Simulation summary

Calculations on Bi2TeI (R-3m, No. 166) ((0001) biaxial strain, ε = -1.2%) with PBE+D3 (remark: doubtful: the gap is so narrow that the bands may be crossed or inverted) yield a calculated direct band gap of 0.017 eV.

With r²SCAN, we obtain for MgCu2-type W2Zr (+2.4% [111] uniaxial strain) an electronic density of states near the Fermi level (within about 0.2 eV) of 0.411 states/eV per atom.

With GGA-PBEsol, we obtain for SnGeSiN4 (Cm) (remark: doubtful) a heat of formation of -0.22 eV per atom.

Calculations on Si3Ge2Sn (P3m1, No. 156) (-0.5% [0001] uniaxial strain) with GGA-PBE yield a cell volume per atom of 23.8 A^3/atom.

Calculations on HgBaS2 (R-3m, No. 166) with GGA-PBEsol yield a hole effective mass (harmonic mean over directions) of 0.793 m0, an arithmetic mean of the Voigt and Reuss shear moduli of 3.33 GPa, a Hill Young's modulus EH of 9.61 GPa, a c11 of 30.06 GPa, a c12 of 20.49 GPa and a c13 of 25.15 GPa.

With GGA-PBEsol, we obtain for hexagonal FeTe (P63/mmc) (+1% uniaxial strain along [0001], other dimensions held) an electronic density of states near the Fermi level (within about 0.2 eV) of 0.864 states/eV per atom, an avg. Fermi velocity vF of 3.342 10⁵ m/s, a spin polarization near EF of -12.84 %, a largest local magnetic moment (spin contribution) of 1.542 μ_B, a strain energy per atom of 1.057 meV per atom and a uniaxial stress (tension positive) of 2.050 GPa. Experimentally, unstrained FeTe (P4/nmm) has an ordered moment of 2.3 μB (for Fe, approximate).

Calculations on ordered Mg0.5Zn0.5Se (R-3m, No. 166) (-1% [0001] uniaxial strain) with GGA-PBEsol yield a cell volume per atom of 19.6 A^3/atom.

Calculations on Cu4BN2Cl (P4/mmm, No. 123) with GGA-PBEsol yield a cell volume per atom of 11.8 A^3/atom.

With WC, we obtain for NiMn (R-3m) an electronic density of states near the Fermi level (within about 0.2 eV) of 1.750 states/eV per atom, an avg. Fermi velocity vF of 2.635 10⁵ m/s and a largest local magnetic moment (spin contribution) of 0.000 μ_B.

Calculations on Mo3TiC4 (P3m1, No. 156) with LDA yield a heat of formation of 0.05 eV per atom.

Calculations on Ti2WNbO8 (Pm, No. 6) with GGA-PBEsol yield a cell volume per atom of 10.9 A^3/atom.

Calculations on Tc2ThSi2 (I4/mmm, No. 139) with r²SCAN+SOC yield an electronic density of states near the Fermi level (within about 0.2 eV) of 0.862 states/eV per atom.

With LDA, we obtain for Mg3GeO4 (Cm, No. 8) ((010) biaxial strain, ε = +1.5%) a calculated bandgap of 1.86 eV.

Calculations on ordered Ga1.5Al0.5S3 (R3, No. 146) with GGA-PBEsol yield a hole effective mass (harmonic mean over directions) of 0.570 m0, an arithmetic mean of the Voigt and Reuss shear moduli of 36.96 GPa, a Hill Young's modulus EH of 98.34 GPa, a c11 of 162.6 GPa and a c12 of 80.39 GPa.

With GGA-PBEsol, we obtain for PdInSi (I4mm) a calculated bandgap of 0.00 eV.

Calculations on Li4Fe4As3Bi (P4mm) (-1.6% uniaxial strain along [001]) with GGA-PBEsol yield a calculated bandgap of 0.00 eV.